PBEsol on HSE06 geometries gives F on O's site next to interstitial H in monoclinic HfO2 (space group P21/c) (charge -1, spin 1/2, on the O site with 3 Hf at a mean 2.08 Å, about C1 symmetry) (remark: this charge is never the stable one) a combined contribution of all fluorine atoms to the net spin magnetisation of 0.01 electrons, a combined contribution of all hydrogen atoms to the net spin magnetisation of 0.00 electrons, a combined contribution of all hafnium atoms to the net spin magnetisation of 0.63 electrons and a combined contribution of all oxygen atoms to the net spin magnetisation of 0.36 electrons. HSE gives F on O's site in rutile TiO2 (space group P42/mnm) (charge 0, spin 1/2, about Cs symmetry) a combined contribution of all fluorine atoms to the net spin magnetisation of 0.02 electrons, a combined contribution of all oxygen atoms to the net spin magnetisation of 0.04 electrons and a combined contribution of all titanium atoms to the net spin magnetisation of 0.94 electrons. PBEsol on HSE06 geometries gives a complex of a F substitutional on O and a Mg substitutional on In in bixbyite In$_2$O$_3$ (charge +1, spin 1/2, on the In site with 6 O at a mean 2.18 Å, about C1 symmetry) a combined contribution of all fluorine atoms to the net spin magnetisation of 0.00 electrons, a combined contribution of all indium atoms to the net spin magnetisation of -0.02 electrons, a combined contribution of all magnesium atoms to the net spin magnetisation of 0.00 electrons and a combined contribution of all oxygen atoms to the net spin magnetisation of 1.02 electrons. HSE gives a complex of a F substitutional on O and a missing O atom in m-ZrO$_2$ (charge 0, spin 1/2, on the O site with 4 Zr at a mean 2.21 Å and the O site with 3 Zr at a mean 2.09 Å, about C1 symmetry) a combined contribution of all fluorine atoms to the net spin magnetisation of 0.04 electrons, a combined contribution of all oxygen atoms to the net spin magnetisation of 0.22 electrons and a combined contribution of all zirconium atoms to the net spin magnetisation of 0.73 electrons. r²SCAN on HSE06 geometries gives a complex of a F substitutional on O and a F substitutional on O in α-quartz SiO$_2$ (space group P3$_2$21) (charge +1, spin 1/2, about C1 symmetry) (remark: this charge is never the stable one) a combined contribution of all fluorine atoms to the net spin magnetisation of 0.11 electrons, a combined contribution of all oxygen atoms to the net spin magnetisation of 0.27 electrons and a combined contribution of all silicon atoms to the net spin magnetisation of 0.62 electrons. DD-PBE0 on HSE06 geometries gives a complex of a substitutional Zn impurity and F in an interstitial position in Si (charge +1, spin 1, about Cs symmetry) (remark: the ground state is unsure; not fully relaxed; sensitive to the k-mesh) a combined contribution of all fluorine atoms to the net spin magnetisation of 0.02 electrons, a combined contribution of all silicon atoms to the net spin magnetisation of 1.78 electrons and a combined contribution of all zinc atoms to the net spin magnetisation of 0.20 electrons. DD-PBE0 on HSE06 geometries predicts that a F substitutional on O in HfSiO$_4$ (space group I4$_1$/amd) (charge 0, spin 1/2, about Cs symmetry) (remark: this charge is never the stable one) has a combined contribution of all fluorine atoms to the net spin magnetisation of 0.00 electrons, a combined contribution of all hafnium atoms to the net spin magnetisation of 0.04 electrons, a combined contribution of all oxygen atoms to the net spin magnetisation of 0.41 electrons and a combined contribution of all silicon atoms to the net spin magnetisation of 0.55 electrons. r²SCAN on HSE06 geometries gives F on N's site next to a vacancy of Ga in wurtzite GaN (space group P63mc) (charge +1, spin 1, about Cs symmetry) (remark: the ground state is unsure) a combined contribution of all fluorine atoms to the net spin magnetisation of 0.00 electrons, a combined contribution of all gallium atoms to the net spin magnetisation of -0.03 electrons and a combined contribution of all nitrogen atoms to the net spin magnetisation of 2.03 electrons. DD-PBE0 on HSE06 geometries predicts that a complex of F in an interstitial position and H in an interstitial position in InGaZnO$_4$ (space group P2/m) (Ga and Zn ordered in rows, charge +1, spin 1/2, about C1 symmetry) (remark: a lower, rearranged state exists) has a combined contribution of all fluorine atoms to the net spin magnetisation of 0.01 electrons, a combined contribution of all gallium atoms to the net spin magnetisation of -0.02 electrons, a combined contribution of all hydrogen atoms to the net spin magnetisation of 0.00 electrons, a combined contribution of all indium atoms to the net spin magnetisation of 0.00 electrons, a combined contribution of all oxygen atoms to the net spin magnetisation of 1.00 electrons and a combined contribution of all zinc atoms to the net spin magnetisation of 0.01 electrons. DD-PBE0 on HSE06 geometries gives interstitial F in zinc-blende SiGe (space group F-43m) (an ordered alloy, charge 0, spin 1/2, about Cs symmetry) (remark: this charge is never the stable one) a combined contribution of all fluorine atoms to the net spin magnetisation of 0.03 electrons, a combined contribution of all germanium atoms to the net spin magnetisation of 0.56 electrons and a combined contribution of all silicon atoms to the net spin magnetisation of 0.41 electrons. PBEsol on HSE06 geometries predicts that F on O's site next to a vacancy of Ge in rutile GeO2 (space group P42/mnm) (charge -2, spin 1/2, about Cs symmetry) has a combined contribution of all fluorine atoms to the net spin magnetisation of 0.00 electrons, a combined contribution of all germanium atoms to the net spin magnetisation of -0.02 electrons and a combined contribution of all oxygen atoms to the net spin magnetisation of 1.02 electrons. DD-PBE0 on HSE06 geometries gives a complex of a F substitutional on O and a N substitutional on O in ZnO (charge +1, spin 1/2, about Cs symmetry) a combined contribution of all fluorine atoms to the net spin magnetisation of 0.00 electrons, a combined contribution of all nitrogen atoms to the net spin magnetisation of 0.68 electrons, a combined contribution of all oxygen atoms to the net spin magnetisation of 0.19 electrons and a combined contribution of all zinc atoms to the net spin magnetisation of 0.14 electrons. PBEsol on HSE06 geometries gives a complex of a F substitutional on O and a N substitutional on O in β-Ga$_2$O$_3$ (space group C2/m) (charge +1, spin 1/2, on the O site with 3 Ga at a mean 1.91 Å and the O site with 3 Ga at a mean 1.87 Å, about C1 symmetry) a combined contribution of all fluorine atoms to the net spin magnetisation of 0.00 electrons, a combined contribution of all gallium atoms to the net spin magnetisation of -0.01 electrons, a combined contribution of all nitrogen atoms to the net spin magnetisation of 0.80 electrons and a combined contribution of all oxygen atoms to the net spin magnetisation of 0.21 electrons.